Relaxed structures from a DFT study of the C vacancy at the Si core of the 30° Shockley partial in SiC (F-43m)

They can include metastable forms and reference structures, such as a clean host or a free molecule. Learned potentials proposed many of the starting structures, and made any amorphous part.

The defect in the dipole's cell (C287Si288, net moment 2 μB), relaxed in r2SCAN:
575
Lattice="16.4965 -15.1155 0.7512 15.6266 15.1155 -0.6638 0 0 12.3218" pbc="T T T"
C 9.611 7.217 -0.252
Si 20.342 5.342 -0.175
C 20.321 7.222 -0.174
Si 11.406 7.85 -0.172
Si 22.091 7.857 -0.23
Si 13.271 2.826 -0.092
C 13.221 4.712 -0.137
C 18.572 4.711 -0.13
Si 15.003 5.338 -0.12
C 14.985 7.225 -0.125
Si 16.766 7.85 -0.124
C 11.43 9.745 -0.142
C 16.77 9.737 -0.095
Si 13.226 10.37 -0.088
Si 18.548 10.361 -0.118
C 18.57 12.247 -0.065
Si 11.666 0.301 0.039
C 13.292 12.261 -0.007
Si 15.081 12.899 -0.001
C 9.973 -0.362 0.115
Si 9.987 -2.252 0.228
C 22.523 -5.339 0.314
C 24.37 -2.793 0.312
Si 8.251 -4.816 0.366
Si 24.328 -4.696 0.414
C 8.272 -2.995 0.361
C 6.462 -5.393 0.454
Si 4.706 -2.235 0.551
Si 26.175 -2.18 0.686
C 4.737 -0.338 0.662
Si 3.05 0.318 0.749
C 31.693 -0.32 0.854
Si 29.941 0.321 0.91
C 3.238 2.21 0.917
C 26.321 -0.286 0.962
Si 5.059 2.82 0.977
Si 26.527 2.901 1.138
C 5.098 4.713 1.061
C 24.758 2.346 1.246
C 26.545 4.77 1.169
Si 6.904 5.318 1.194
C 7.369 -0.503 1.26
C 8.785 2.145 1.32
C 10.525 4.699 1.339
Si 22.996 5.383 1.278
C 22.983 7.252 1.292
Si 8.71 7.867 1.259
C 19.521 2.196 1.445
Si 10.565 2.809 1.389
Si 21.281 2.826 1.373
C 15.902 4.711 1.426
C 21.239 4.716 1.35
Si 12.313 5.334 1.39
Si 17.677 5.338 1.411
C 12.304 7.225 1.381
C 17.656 7.222 1.409
Si 19.431 7.849 1.378
Si 14.092 7.851 1.417
C 19.429 9.73 1.402
C 23.106 -0.321 1.459
Si 19.61 0.31 1.52
C 14.179 2.197 1.47
Si 15.951 2.825 1.466
C 14.107 9.741 1.451
Si 15.893 10.369 1.459
C 15.94 12.259 1.525
Si 17.724 12.894 1.506
C 12.523 -0.323 1.617
C 17.85 -0.32 1.564
Si 9.001 0.269 1.571
Si 14.278 0.311 1.576
Si 24.738 0.526 1.581
C 14.407 -12.899 1.697
Si 16.189 -12.27 1.676
C 16.232 -10.38 1.733
Si 18.018 -9.754 1.744
Si 16.218 -4.718 1.734
C 16.177 -2.833 1.677
C 21.569 -2.828 1.732
Si 12.607 -2.209 1.703
Si 17.952 -2.205 1.662
Si 23.349 -2.167 1.734
Si 12.691 -9.733 1.78
C 12.69 -7.854 1.797
C 18.031 -7.863 1.765
Si 14.464 -7.229 1.765
Si 19.819 -7.238 1.8
C 14.444 -5.345 1.751
C 19.812 -5.347 1.776
Si 10.885 -4.734 1.815
Si 21.601 -4.715 1.82
C 10.853 -2.852 1.779
Si 7.358 -2.304 1.842
C 23.415 -7.888 1.924
Si 9.134 -7.248 1.895
C 9.123 -5.38 1.909
C 25.226 -5.341 1.993
Si 5.575 -4.765 2.01
C 5.589 -2.893 2.04
Si 27.029 -4.729 2.138
Si 5.799 0.273 2.117
C 27.08 -2.836 2.221
Si 28.894 -2.215 2.285
C 2.194 -0.326 2.284
Si 0.448 0.316 2.336
C 29.038 -0.32 2.427
Si 27.303 0.325 2.512
C 5.989 2.153 2.508
C 27.382 2.228 2.647
Si 25.66 5.388 2.73
Si 7.817 2.745 2.784
Si 23.893 2.946 2.812
C 7.813 4.664 2.772
C 23.877 4.799 2.809
C 9.606 7.229 2.828
Si 22.094 7.865 2.849
C 22.167 2.22 2.919
C 13.218 4.709 2.946
C 18.575 4.712 2.947
Si 9.606 5.322 2.852
Si 20.344 5.345 2.9
C 20.324 7.227 2.903
Si 11.401 7.856 2.91
C 11.418 9.753 2.941
Si 22.227 0.327 3.004
C 11.482 2.186 2.97
C 16.856 2.197 3.013
Si 13.265 2.821 2.992
Si 18.62 2.828 2.982
Si 15.002 5.336 2.962
C 14.985 7.224 2.958
Si 16.768 7.85 2.957
C 16.776 9.739 2.987
Si 13.214 10.373 2.995
Si 18.558 10.366 2.963
C 18.602 12.257 3.016
C 15.19 -0.32 3.118
C 20.488 -0.312 3.09
Si 11.584 0.304 3.133
Si 16.945 0.311 3.092
C 13.26 12.265 3.071
Si 15.059 12.898 3.079
C 17.062 -12.903 3.206
Si 18.858 -12.274 3.216
C 13.509 -2.839 3.24
C 18.855 -2.833 3.23
Si 15.27 -2.205 3.205
Si 20.632 -2.195 3.23
C 9.79 -0.342 3.216
Si 13.532 -12.263 3.256
C 13.568 -10.373 3.305
C 18.906 -10.383 3.285
Si 20.702 -9.763 3.341
Si 15.347 -9.747 3.282
C 15.353 -7.859 3.302
Si 11.8 -7.233 3.349
Si 17.134 -7.234 3.301
C 11.784 -5.356 3.34
C 17.119 -5.346 3.284
Si 13.55 -4.722 3.291
Si 18.901 -4.719 3.296
Si 9.943 -2.219 3.313
C 10.03 -7.864 3.409
C 20.72 -7.865 3.356
Si 22.515 -7.238 3.434
C 22.521 -5.33 3.397
C 24.335 -2.75 3.402
C 6.455 -5.375 3.534
Si 8.216 -4.736 3.453
Si 24.317 -4.676 3.483
C 8.179 -2.818 3.453
Si 4.769 -2.244 3.628
C 4.949 -0.35 3.718
Si 26.18 -2.184 3.752
Si 3.15 0.303 3.812
C 31.659 -0.322 3.938
Si 24.773 0.53 3.945
Si 29.911 0.32 3.996
C 3.262 2.198 3.991
C 26.42 -0.315 4.052
Si 5.074 2.81 4.051
C 5.104 4.709 4.134
Si 26.538 2.904 4.22
C 26.55 4.773 4.249
C 24.781 2.343 4.333
Si 6.905 5.32 4.27
Si 8.702 7.882 4.338
C 8.751 2.128 4.419
C 10.515 4.699 4.423
C 21.232 4.734 4.431
Si 22.992 5.392 4.366
C 22.982 7.258 4.372
C 14.183 2.195 4.548
C 19.51 2.206 4.526
Si 10.551 2.799 4.476
Si 15.954 2.824 4.545
Si 21.264 2.855 4.458
C 15.905 4.709 4.506
Si 12.309 5.333 4.471
Si 17.679 5.336 4.491
C 12.297 7.227 4.463
C 17.658 7.22 4.489
Si 19.432 7.846 4.458
Si 14.089 7.851 4.497
C 14.099 9.742 4.531
C 19.428 9.726 4.486
Si 15.889 10.368 4.538
C 17.831 -0.318 4.649
C 23.187 -0.267 4.565
Si 14.284 0.309 4.638
Si 19.582 0.321 4.61
C 15.932 12.259 4.598
Si 17.722 12.895 4.576
Si 17.928 -2.203 4.743
C 12.532 -0.327 4.664
C 14.397 -12.9 4.778
Si 16.182 -12.269 4.756
C 16.229 -10.379 4.813
Si 18.015 -9.751 4.825
C 18.03 -7.861 4.845
Si 14.463 -7.229 4.847
C 14.442 -5.346 4.833
Si 16.215 -4.719 4.815
C 10.855 -2.857 4.834
C 16.163 -2.834 4.758
C 21.564 -2.808 4.816
Si 12.608 -2.212 4.769
Si 23.347 -2.129 4.846
Si 8.928 0.262 4.824
Si 12.693 -9.732 4.861
C 12.69 -7.853 4.88
Si 19.818 -7.235 4.881
C 19.81 -5.341 4.857
Si 10.887 -4.736 4.882
Si 21.598 -4.703 4.902
C 23.413 -7.884 5.003
Si 9.134 -7.248 4.956
C 9.124 -5.382 4.954
C 25.209 -5.319 5.077
Si 5.573 -4.77 5.102
Si 7.337 -2.297 5.104
Si 27.014 -4.72 5.226
C 5.578 -2.903 5.153
C 27.048 -2.827 5.317
C 2.204 -0.324 5.327
Si 28.869 -2.206 5.372
Si 0.453 0.315 5.39
Si 5.721 0.29 5.37
C 29.008 -0.312 5.527
Si 27.253 0.341 5.606
C 5.957 2.178 5.606
C 7.341 -0.49 5.683
C 27.379 2.234 5.73
Si 25.655 5.392 5.809
Si 7.798 2.76 5.874
Si 23.895 2.911 5.882
C 7.806 4.674 5.853
C 23.88 4.782 5.884
Si 9.6 5.331 5.935
C 9.597 7.249 5.912
Si 22.092 7.859 5.931
Si 22.231 0.379 6.049
C 11.5 2.187 6.047
C 22.151 2.248 5.987
C 13.223 4.712 6.024
C 18.573 4.712 6.031
Si 15.004 5.337 6.041
Si 20.341 5.346 5.986
C 14.986 7.224 6.037
C 20.322 7.224 5.987
Si 16.767 7.849 6.036
Si 11.397 7.864 5.993
C 11.404 9.761 6.028
Si 18.548 10.36 6.042
C 20.488 -0.3 6.149
C 16.854 2.196 6.098
Si 13.273 2.826 6.069
Si 18.618 2.829 6.068
C 16.771 9.735 6.065
Si 13.208 10.375 6.076
C 18.57 12.245 6.095
C 13.252 12.266 6.15
C 15.173 -0.319 6.204
Si 11.668 0.301 6.2
Si 16.935 0.311 6.179
Si 15.061 12.9 6.158
C 17.064 -12.904 6.279
Si 13.529 -12.263 6.338
Si 18.861 -12.276 6.29
C 13.498 -2.835 6.323
C 18.831 -2.831 6.302
Si 15.262 -2.204 6.289
Si 20.593 -2.185 6.292
C 9.975 -0.362 6.276
C 13.567 -10.374 6.386
C 18.906 -10.385 6.36
Si 20.702 -9.768 6.417
Si 15.345 -9.748 6.363
C 15.353 -7.861 6.382
C 20.718 -7.869 6.435
Si 11.796 -7.229 6.43
Si 17.132 -7.235 6.381
C 11.775 -5.349 6.421
C 17.115 -5.348 6.364
Si 13.544 -4.719 6.372
Si 18.893 -4.718 6.376
Si 9.988 -2.252 6.389
C 10.022 -7.85 6.489
Si 22.511 -7.24 6.514
C 22.51 -5.33 6.479
Si 8.252 -4.815 6.527
C 8.273 -2.995 6.522
C 24.301 -2.743 6.51
C 6.463 -5.392 6.615
Si 24.294 -4.662 6.578
Si 4.707 -2.235 6.712
C 4.737 -0.338 6.822
Si 26.127 -2.157 6.85
Si 3.05 0.318 6.909
C 31.686 -0.321 7.011
C 26.313 -0.276 7.119
Si 29.933 0.321 7.063
C 3.237 2.209 7.078
Si 5.058 2.819 7.138
C 5.097 4.712 7.221
Si 26.523 2.901 7.292
C 26.544 4.771 7.327
C 7.369 -0.502 7.421
C 24.752 2.351 7.406
Si 6.903 5.317 7.354
Si 22.995 5.388 7.443
Si 8.691 7.891 7.432
C 8.785 2.146 7.48
Si 10.565 2.811 7.547
Si 21.271 2.848 7.547
C 10.524 4.704 7.495
C 21.236 4.73 7.519
Si 12.313 5.337 7.548
C 12.302 7.229 7.539
C 22.983 7.256 7.454
Si 19.433 7.848 7.54
C 23.055 -0.239 7.58
C 14.181 2.196 7.631
C 19.516 2.204 7.612
Si 15.953 2.825 7.629
C 15.904 4.71 7.587
Si 17.679 5.338 7.574
C 17.658 7.222 7.57
Si 14.091 7.853 7.575
C 14.103 9.744 7.607
C 19.43 9.729 7.563
Si 15.891 10.369 7.617
C 17.843 -0.318 7.731
Si 9.001 0.269 7.732
Si 14.28 0.31 7.739
Si 19.598 0.32 7.691
Si 24.728 0.529 7.735
C 15.934 12.26 7.679
Si 17.721 12.894 7.663
Si 16.186 -12.271 7.835
C 16.167 -2.834 7.841
Si 17.935 -2.203 7.831
Si 23.186 -2.067 7.838
C 12.525 -0.324 7.778
C 14.403 -12.9 7.855
C 16.23 -10.382 7.893
Si 18.015 -9.756 7.905
Si 12.69 -9.734 7.94
C 18.026 -7.866 7.925
Si 14.462 -7.23 7.926
C 19.797 -5.351 7.937
C 14.442 -5.346 7.911
Si 16.215 -4.719 7.896
C 10.854 -2.852 7.941
C 21.483 -2.826 7.864
Si 12.608 -2.209 7.864
C 12.689 -7.854 7.957
Si 19.812 -7.242 7.962
Si 10.886 -4.733 7.976
Si 21.578 -4.716 7.978
Si 7.359 -2.304 8.003
C 23.409 -7.887 8.085
Si 9.135 -7.246 8.057
C 9.123 -5.378 8.07
C 25.181 -5.273 8.186
Si 5.576 -4.765 8.171
C 5.59 -2.893 8.2
Si 27 -4.706 8.316
Si 5.799 0.273 8.278
C 27.013 -2.814 8.409
C 2.191 -0.326 8.442
Si 28.871 -2.203 8.455
Si 0.445 0.316 8.494
C 29.038 -0.314 8.585
Si 27.312 0.344 8.664
C 5.989 2.153 8.668
C 27.383 2.239 8.8
Si 7.816 2.744 8.944
C 7.812 4.663 8.931
Si 25.661 5.387 8.891
Si 23.892 2.947 8.975
C 23.877 4.8 8.971
Si 9.606 5.32 9.008
C 9.606 7.23 8.982
Si 22.094 7.866 9.012
C 11.482 2.185 9.128
C 22.165 2.225 9.086
C 13.219 4.708 9.103
C 18.575 4.714 9.112
Si 15.002 5.336 9.122
Si 20.344 5.347 9.069
C 14.986 7.224 9.116
C 20.324 7.228 9.068
Si 11.402 7.858 9.066
Si 16.769 7.851 9.117
C 16.777 9.74 9.144
C 11.418 9.757 9.096
Si 18.558 10.366 9.122
Si 22.229 0.331 9.171
C 16.857 2.197 9.178
Si 13.266 2.82 9.151
Si 18.621 2.829 9.151
Si 13.216 10.375 9.151
C 13.263 12.268 9.226
C 18.601 12.258 9.173
Si 15.062 12.9 9.235
C 15.191 -0.32 9.283
C 20.49 -0.314 9.255
Si 11.584 0.303 9.293
Si 16.946 0.311 9.26
C 17.059 -12.905 9.365
Si 13.532 -12.259 9.414
Si 18.855 -12.278 9.376
C 18.901 -10.389 9.446
Si 15.346 -9.747 9.443
C 17.114 -5.348 9.445
C 13.509 -2.839 9.404
C 18.845 -2.834 9.396
Si 15.27 -2.205 9.372
Si 20.622 -2.201 9.401
C 9.79 -0.343 9.377
C 13.567 -10.371 9.465
Si 20.696 -9.771 9.502
C 15.352 -7.86 9.463
C 20.708 -7.879 9.517
Si 11.801 -7.234 9.51
Si 17.132 -7.235 9.462
C 11.784 -5.356 9.501
Si 13.55 -4.722 9.453
Si 18.894 -4.721 9.461
Si 9.943 -2.219 9.474
C 10.031 -7.865 9.57
Si 22.5 -7.261 9.594
C 22.477 -5.368 9.555
Si 8.217 -4.736 9.614
C 8.179 -2.818 9.614
C 6.455 -5.375 9.696
Si 24.249 -4.717 9.749
Si 4.768 -2.244 9.787
C 4.948 -0.35 9.878
Si 26.26 -2.114 10.028
Si 3.148 0.302 9.971
C 31.66 -0.32 10.098
Si 24.794 0.511 10.092
C 26.472 -0.261 10.228
Si 29.914 0.324 10.158
C 3.261 2.197 10.151
Si 5.073 2.807 10.211
C 5.103 4.705 10.294
Si 26.54 2.902 10.38
C 26.551 4.771 10.41
Si 6.905 5.313 10.432
C 24.785 2.331 10.487
Si 22.993 5.388 10.529
C 22.982 7.255 10.535
Si 8.714 7.852 10.504
C 8.75 2.126 10.579
Si 10.551 2.796 10.634
Si 21.273 2.839 10.63
C 10.517 4.692 10.578
C 21.235 4.724 10.6
Si 12.31 5.33 10.629
C 12.301 7.224 10.617
Si 19.431 7.847 10.621
C 19.427 9.727 10.647
C 23.243 -0.351 10.681
C 14.182 2.196 10.709
C 19.516 2.201 10.693
Si 15.953 2.825 10.708
C 15.903 4.71 10.667
Si 17.678 5.337 10.654
C 17.656 7.221 10.651
Si 14.091 7.851 10.655
C 14.106 9.742 10.685
Si 15.894 10.369 10.696
Si 17.725 12.895 10.735
Si 23.535 -2.303 10.82
C 12.531 -0.327 10.826
C 17.841 -0.319 10.816
Si 14.283 0.31 10.8
Si 19.597 0.314 10.78
C 15.939 12.26 10.754
C 14.396 -12.897 10.938
Si 16.181 -12.269 10.917
C 16.171 -2.833 10.926
C 21.613 -2.833 10.938
Si 12.608 -2.212 10.932
Si 17.941 -2.205 10.915
C 16.228 -10.379 10.974
Si 18.014 -9.753 10.986
Si 12.693 -9.732 11.023
C 12.69 -7.853 11.041
C 18.026 -7.864 11.007
Si 14.464 -7.229 11.008
Si 19.814 -7.241 11.043
C 19.803 -5.35 11.02
C 14.443 -5.345 10.995
Si 10.887 -4.737 11.043
Si 16.217 -4.719 10.979
C 10.855 -2.857 10.996
Si 8.928 0.261 10.984
Si 9.134 -7.25 11.118
C 9.124 -5.383 11.116
Si 21.59 -4.717 11.063
C 23.415 -7.893 11.163
C 25.238 -5.367 11.256
Si 5.572 -4.77 11.264
C 5.576 -2.902 11.313
Si 7.336 -2.297 11.264
Si 27.036 -4.73 11.388
C 27.126 -2.835 11.509
Si 28.915 -2.205 11.548
C 2.205 -0.324 11.487
Si 5.721 0.29 11.531
Si 0.455 0.316 11.551
C 29.025 -0.31 11.697
C 7.34 -0.49 11.844
Si 27.277 0.36 11.788
C 5.956 2.176 11.768
C 27.386 2.246 11.899
Si 7.797 2.757 12.035
Si 23.902 2.895 12.039
C 7.807 4.669 12.014
C 23.882 4.771 12.044
Si 25.656 5.387 11.971
C 22.176 2.19 12.145
Si 9.606 5.315 12.095
Si 22.293 0.286 12.21
C 11.498 2.186 12.207
Si 18.619 2.827 12.228
C 20.521 -0.32 12.31
Si 16.938 0.31 12.34
C 16.854 2.196 12.259
C 17.064 -12.903 12.44
C 15.175 -0.318 12.365
Si 13.534 -12.258 12.502
Si 18.861 -12.276 12.451
C 13.57 -10.371 12.548
C 18.906 -10.385 12.521
Si 15.347 -9.746 12.525
C 15.354 -7.859 12.544
Si 17.134 -7.233 12.543
C 17.119 -5.346 12.527
Si 13.545 -4.719 12.534
Si 18.901 -4.72 12.539
C 13.499 -2.834 12.485
C 18.875 -2.834 12.466
Si 15.265 -2.204 12.451
Si 20.671 -2.201 12.451
Si 20.703 -9.769 12.578
C 20.72 -7.871 12.595
Si 11.796 -7.23 12.591
C 11.775 -5.35 12.583
C 10.022 -7.854 12.65
Si 22.515 -7.245 12.674
